{"formula": "TaFeCoAl", "sg": "F4̄3m", "xc": "r2SCAN", "shear modulus [GPa]": 125, "Young's modulus [GPa]": 309}
{"formula": "Zr₂TaNb₂Mn₆Fe₂Al₂", "sg": "I4̄", "xc": "r2SCAN", "shear modulus [GPa]": 82, "Young's modulus [GPa]": 196}
{"formula": "Nb₂VS₄", "sg": "Pmmn", "xc": "r²SCAN+rVV10", "shear modulus [GPa]": 76, "Young's modulus [GPa]": 184}
{"formula": "NaV(PO4)F", "sg": "Pna21", "xc": "r²SCAN+U", "shear modulus [GPa]": 48, "Young's modulus [GPa]": 113}
{"formula": "chromium disilicide", "sg": "Fddd", "observed": "CrSi2 (P6222): shear modulus 147 GPa, Young's modulus 347 GPa", "xc": "r2SCAN", "shear modulus [GPa]": 155.9, "Young's modulus [GPa]": 377}
{"formula": "ZrMnNi", "sg": "Amm2", "xc": "r2SCAN", "shear modulus [GPa]": 75, "Young's modulus [GPa]": 188}
{"formula": "Na₄MoO₄", "sg": "Cmcm", "xc": "r2SCAN", "shear modulus [GPa]": 27, "Young's modulus [GPa]": 70}
{"formula": "Th₂N₂Se", "sg": "P3̄m1", "xc": "r2SCAN", "shear modulus [GPa]": 63, "Young's modulus [GPa]": 162}
{"formula": "YHfRuO₆", "sg": "P3̄1c", "xc": "PBEsol", "shear modulus [GPa]": 68, "Young's modulus [GPa]": 180}
{"formula": "ZnGaAsPo", "sg": "P3m1", "xc": "r2SCAN", "shear modulus [GPa]": 29, "Young's modulus [GPa]": 73}
{"formula": "strontium zirconium oxide", "sg": "R3̄", "observed": "SrZrO3 (perovskite, Pnma): Young's modulus 169.5 GPa (ceramic, pressureless sintered, nanoindentation)", "xc": "r2SCAN", "shear modulus [GPa]": 52, "Young's modulus [GPa]": 137}
{"formula": "Mo₂ReO₈", "sg": "C2/m", "xc": "r²SCAN+U", "shear modulus [GPa]": 28, "Young's modulus [GPa]": 68}
{"formula": "ordered Cd₂AsI₀.₅Br₀.₅", "sg": "I4̄2m", "xc": "r²SCAN+rVV10", "shear modulus [GPa]": 12, "Young's modulus [GPa]": 31}
{"formula": "FePd₂Ga₇", "sg": "I4/mmm", "xc": "r2SCAN", "shear modulus [GPa]": 44, "Young's modulus [GPa]": 115}
{"formula": "thallous oxide", "sg": "P3̄m1", "xc": "r²SCAN+rVV10", "shear modulus [GPa]": 13, "Young's modulus [GPa]": 33}
{"formula": "Ta4Ir5As5", "sg": "I-4", "xc": "PBEsol", "shear modulus [GPa]": 55, "Young's modulus [GPa]": 150}